Computed values

We ran spin-polarized r2SCAN+rVV10 on geometries relaxed without spin on an MFM capacitor at V = 0 (film: Pca21 HfO2 (001), both electrodes: TiN (111) with Ti termination) (8 cation planes thick, rock-salt TiN strained to fit the film, abrupt single-domain model, polarization counted from cubic fluorite, with 1/2 F added for each outermost cation at its top interface, polarized toward the top interface) (remark: not checked against measurements; includes any change in the interface's reconstruction) and found that its energy change from the stoichiometric interface (relative to F2 at 0 K, uncorrected) is -5.15 eV per F added.
We ran PBEsol on r2SCAN+rVV10 geometries on a shorted capacitor of polar (Pca21) Hf0.5Zr0.5O2 (111) between Ir(111) electrodes (6 cation planes thick, ordered alloy, fcc Ir strained to fit the film, abrupt single-domain model, polarization counted from cubic fluorite, with 1/2 F added for each outermost cation at its top interface, polarized away from the top interface) (remark: not checked against measurements; includes any change in the interface's reconstruction) and found that its energy change from the stoichiometric interface (relative to F2 at 0 K, uncorrected) is -2.40 eV per F added.